At the VASP (PBE) level, 4e15 cm-3 doped 2H-BP of thickness 20 µm shows a reverse bias at breakdown of 505 V, a maximum electric field at breakdown of 0.900 MV/cm, an electric field for an electron ionisation coefficient of 10⁴ cm⁻¹ of 1.13 MV/cm and an e⁻ drift velocity at breakdown of 1.04 10⁷ cm/s.
At the VASP (mBJ) level, 2e15 cm-3 doped 2H-BN of thickness 9 µm shows a reverse bias at breakdown of 5340 V, a maximum electric field at breakdown of 6.17 MV/cm and an e⁻ drift velocity at breakdown of 1.29 10⁷ cm/s.
At the VASP (mBJ) level, 2e15 cm-3 doped 2H-GaN of thickness 40 µm shows a reverse bias at breakdown of 6160 V and an electric field for an electron ionisation coefficient of 10⁴ cm⁻¹ of 4.12 MV/cm.